Simulation summary

crystal  space group  system  functional  remark  specific surface energy [J/m2]
Ca3Nb4O12Cl2  C2/c, monoclinic  (100) surface  r2SCAN  -  0.1
ordered Ge0.5Si0.5S2  I-4, tetragonal  (001) surface  r2SCAN  -  0.6
ordered SnSe0.5S0.5  Pmc2_1, orthorhombic  (110) surface  r2SCAN+rVV10  -  0.4
Ba2PbCeO6  P21/c  (112) surface  r2SCAN  -  0.9
Ta2Fe3Ge2  R3m  (01-18) surface, no spin  r2SCAN  may be polar  2.6
Ta3C  R-3m  (0001) surface  r2SCAN  -  3.0
Cs11LiPd6I12Cl24  P1, triclinic  (1-20) surface  r2SCAN  -  0.1
GaAlO3  Pna21  (110) surface  r2SCAN  -  1.8
NiPt2Be3  P-3m1  (11-20) surface  r2SCAN  -  1.9
VTc2Ge  Fm-3m, cubic  (100) surface  r2SCAN+rVV10  -  3.1
silicon monoselenide (SiSe)  Cmcm, orthorhombic  (010) surface  r2SCAN+rVV10  -  0.1
WRePt2  Pmm2  (101) surface  r2SCAN  -  2.6
Bi2Ge2O7  Fd-3m, cubic  (210) surface  r2SCAN  may be polar  0.8
MgCdS2  Pna21  (100) surface  r2SCAN  -  0.5
Ca2AlTaO6  R-3, rhombohedral  (01-15) surface  r2SCAN  -  1.5
Sc2HfN3  P-3m1, trigonal  (10-13) surface  r2SCAN+rVV10  -  2.2
Sr2Ca3Si2N6  C2/c, monoclinic  (11-2) surface  r2SCAN  -  1.1
LiCuZnSiS4  I-4, tetragonal  (110) surface  r2SCAN  -  0.7
Zr2Si3  Pmma  (111) surface  r2SCAN  -  1.7
TiV3Pt8  Amm2, orthorhombic  (011) surface  r2SCAN  -  2.1
LiSrSb  Pnma  (101) surface  r2SCAN+rVV10  -  0.8
PdSn4Te4  P-43m, cubic  (110) surface  r2SCAN+rVV10  -  0.3
ordered In0.5Ga0.5As  Pmn2_1, orthorhombic  (010) surface  r2SCAN+rVV10  -  0.7
Zn7Ge(SH)12F4  C2, monoclinic  (100) surface  r2SCAN  -  0.2